Calculated properties

formula  symmetry  system  method  remark  result  lab value
HfNb3C2N2  P-6m2  -  r2SCAN  -  K0 301 GPa  -
tetragonal GeSc2Te4  I-4m2, no. 119  -  PBE  doubtful: the gap is so narrow that the bands may be crossed or inverted  computed E_gap 0.14 eV  -
tetragonal Ti4LaSr2NaO12  P-42m, no. 111  under biaxial strain of -0.8% in the (001) plane  PET-OMat-S (machine-learned potential)  -  energy relative to the unstrained structure 1.421 meV per atom; average in-plane stress (tensile positive) -2.395 GPa  -
body-centered cubic tantalum  -  -  PBEsol  -  DOS within ~0.2 eV of EF 1.356 states/eV per atom; average Fermi velocity 5.894 10⁵ m/s  -
hexagonal Ga2TeSe  P-6m2, no. 187  at a pressure of 4 GPa  LDA  -  frequency of the lowest Γ-point optical mode (negative values denote imaginary frequencies) 26.26 cm-1  -
hexagonal WGe  P-6m2, no. 187  -  PBEsol  -  E_form 0.15 eV per atom  -
trigonal Zn2Be2SeSTe2  P3m1, no. 156  -  PET-OMat-S (machine-learned potential)  -  volume per atom 22.5 Å³ per atom  -
epsilon-iron monosilicide  P213, no. 198  under biaxial strain of -1% in the (111) plane  LDA  doubtful: the gap is so narrow that the bands may be crossed or inverted  computed E_gap 0.10 eV  unstrained FeSi (B20, P213): band gap 0.05 eV (at low temperature, approximate)